Calculated properties

Calculations on Ta(NMe2)5 adsorbed on amorphous SiO2 with 4.1 Si-CH3 per nm² (0.69 intact molecules per nm²) with r²SCAN+rVV10 (remark: one small patch, and a learned potential made the glass) yield a deformation energy of the surface of 0.08 eV, a deformation energy of the adsorbate of 0.09 eV, an interaction energy of the deformed adsorbate and surface of -0.84 eV and a nonlocal dispersion term of the adsorption energy of -0.69 eV.
Calculations on thiophene adsorbed on fluorinated α-Al2O3(0001), with 15.3 bridging F per nm² (0.73 intact molecules per nm²) with r²SCAN+rVV10 yield a deformation energy of the surface of 0.01 eV, a deformation energy of the adsorbate of 0.00 eV, an interaction energy of the deformed adsorbate and surface of -0.36 eV and a nonlocal dispersion term of the adsorption energy of -0.25 eV.
With r²SCAN+rVV10, we obtain for GaMe3 adsorbed on fluorinated monoclinic HfO2(001), with 7.6 bridging F per nm² (coverage 0.95 per nm², intact) (remark: one of several forms of this termination; the surface is metastable, as it has a lower form) a deformation energy of the surface of 0.47 eV, a deformation energy of the adsorbate of 0.80 eV, an interaction energy of the deformed adsorbate and surface of -2.41 eV and a nonlocal dispersion term of the adsorption energy of -0.43 eV.
With r²SCAN+rVV10, we obtain for NH2 adsorbed on Si(100)-(2×1), with one NH2 and one H on each dimer, and every NH2 on the same side of the row (0.85 intact molecules per nm²) (remark: at best metastable, as a reacted form is lower in r2SCAN+rVV10; a bond of the surface opens) a deformation energy of the surface of 2.00 eV, a deformation energy of the adsorbate of 0.05 eV, an interaction energy of the deformed adsorbate and surface of -3.85 eV, a nonlocal dispersion term of the adsorption energy of -0.11 eV, a zero-point energy change on adsorption of 0.18 eV and a highest harmonic wavenumber of the adsorbate of 3603 cm-1.
With r²SCAN+rVV10, we obtain for HNEtMe adsorbed on bare NiAl(110) (1.08 intact molecules per nm²) a deformation energy of the surface of 0.13 eV, a deformation energy of the adsorbate of 0.10 eV, an interaction energy of the deformed adsorbate and surface of -1.44 eV and a nonlocal dispersion term of the adsorption energy of -0.32 eV.
With r²SCAN+rVV10, we obtain for atomic O adsorbed on Ru(0001), with a quarter layer of O in hcp hollows (2×2) (surface coverage 0.99 /nm²) (remark: a bond of the surface opens) a deformation energy of the surface of 0.57 eV, an interaction energy of the deformed adsorbate and surface of -5.97 eV, a nonlocal dispersion term of the adsorption energy of -0.13 eV, a zero-point energy change on adsorption of 0.08 eV and a highest harmonic wavenumber of the adsorbate of 542 cm-1.
Calculations on pyridine adsorbed on β-Si3N4(0001) with 6.0 F and 6.0 NH per nm² (0.67 intact molecules per nm²) with r²SCAN+rVV10 yield a deformation energy of the surface of 0.02 eV, a deformation energy of the adsorbate of 0.00 eV, an interaction energy of the deformed adsorbate and surface of -0.52 eV and a nonlocal dispersion term of the adsorption energy of -0.26 eV.
With r²SCAN+rVV10, we obtain for iPrOH adsorbed on bare rutile SnO2(110) (0.78 intact molecules per nm²) a deformation energy of the surface of 0.38 eV, a deformation energy of the adsorbate of 0.32 eV, an interaction energy of the deformed adsorbate and surface of -2.81 eV and a nonlocal dispersion term of the adsorption energy of -0.40 eV.